DFT results

Within r2SCAN+rVV10, N₂H₄ adsorbate on a dried a-SiO₂ slab with strained, exposed Si and 1.4 free OH groups/nm² (molecular adsorption, coverage 0.69 nm⁻²) (remark: one small patch, and a learned potential made the glass; the surface is metastable, as it has a lower form) is found to have a substrate deformation energy E_def,sub of 0.93 eV, a deformation energy of the adsorbate of 0.14 eV, an adsorbate-surface interaction energy E_int at the adsorbed geometry of -2.88 eV, a nonlocal vdW term of the adsorption energy of -0.18 eV, a change in vibrational zero-point energy (ZPE) due to adsorption of 0.13 eV and a largest harmonic wavenumber of the adsorbed species of 3519 1/cm.